According to r²SCAN, Se3 Zr2 [C2/m] has an average QTAIM charge of Zr of 1.81 e and an average QTAIM charge of Se of -1.21 e.